| crystal | space group | method | result | expt. |
|---|---|---|---|---|
| Na2TeO4 | Fddd | SevenNet-l3i5 (machine-learned potential) | isotropic shear modulus μ (Hill approximation) 12.82 GPa; E_Hill 33.46 GPa; νH 0.305; longitudinal acoustic velocity (polycrystalline average) 3.619 km/s; polycrystalline transverse sound velocity 1.918 km/s; Debye temperature from elastic constants 252.4 K | - |
| ordered ScIn0.5Al0.5O3 | R3, no. 146 | MACE-MPA-0+D3(BJ) (machine-learned potential) | isotropic shear modulus μ (Hill approximation) 86.39 GPa; E_Hill 223.6 GPa; single-crystal elastic constant C11 322.3 GPa; single-crystal elastic constant C12 152.3 GPa; single-crystal elastic constant C13 110.2 GPa; single-crystal elastic constant C33 258.1 GPa | - |
| ordered YGa0.75Al0.25N2 | P3m1, no. 156 | PET-OMat-S (machine-learned potential) | isotropic shear modulus μ (Hill approximation) 43.73 GPa; E_Hill 117.3 GPa; single-crystal elastic constant C11 191.5 GPa; single-crystal elastic constant C12 74.48 GPa; single-crystal elastic constant C13 91.28 GPa; single-crystal elastic constant C33 219.5 GPa | - |
| Sb2SSeTe | R3m, no. 160 | PET-MAD-S 1.6+D3(BJ) (machine-learned potential) | isotropic shear modulus μ (Hill approximation) 20.31 GPa; E_Hill 51.54 GPa; single-crystal elastic constant C11 75.24 GPa; single-crystal elastic constant C12 24.56 GPa; single-crystal elastic constant C13 24.14 GPa; single-crystal elastic constant C33 47.11 GPa | - |
| LaNi3B4O12 | R32 | SevenNet-0 (machine-learned potential) | isotropic shear modulus μ (Hill approximation) 17.42 GPa; E_Hill 49.23 GPa; single-crystal elastic constant C11 149.5 GPa; single-crystal elastic constant C12 134.1 GPa; single-crystal elastic constant C13 58.53 GPa; single-crystal elastic constant C33 104.7 GPa | - |
| ordered Mg0.5Zn0.5Se | P3m1, no. 156 | MACE-MPA-0 (machine-learned potential) | isotropic shear modulus μ (Hill approximation) 19.84 GPa; E_Hill 52.53 GPa; single-crystal elastic constant C11 79.00 GPa; single-crystal elastic constant C12 39.52 GPa; single-crystal elastic constant C13 30.53 GPa; single-crystal elastic constant C33 87.71 GPa | - |
| InGaAlP3 | Imm2, no. 44 | PET-OMAD-S (machine-learned potential) | isotropic shear modulus μ (Hill approximation) 36.39 GPa; E_Hill 93.88 GPa; νH 0.290; Vickers hardness (empirical model) 5.494 GPa; longitudinal acoustic velocity (polycrystalline average) 5.655 km/s; polycrystalline transverse sound velocity 3.075 km/s | - |
| cubic BAs | F-43m | GFN1-xTB (tight binding) | isotropic shear modulus μ (Hill approximation) 128.9 GPa; E_Hill 304.0 GPa | shear modulus 128 GPa (zincblende, single crystal, averaged), Young's modulus 388 GPa (cubic, single crystal) |